Compound  Symmetry  Case  Theory  Remark  Smallest-magnitude principal value of the ¹¹⁹Sn hyperfine tensor [MHz]  Intermediate-magnitude principal component of the tin-119 hyperfine interaction [MHz]  A(¹¹⁹Sn) principal value (largest in magnitude) [MHz]
cassiterite (tin dioxide)  -  V_Sn defect, charge -1, spin 1/2, about C1 symmetry, nucleus: Sn with 6 O at 2.01 to 2.39 Å, 2.39 Å from the atom with the most spin  HSE06  the state is in doubt; the isotropic part lacks core polarization  110  113  115
alpha-quartz SiO2  P3221  Sn on Si's site, charge -1, spin 1/2, about C1 symmetry, nucleus: Sn with 4 O at 1.98 to 2.07 Å, part of the defect and with the most spin  HSE06  a lower, rearranged state exists; the isotropic part lacks core polarization  -14455  -14524  -15022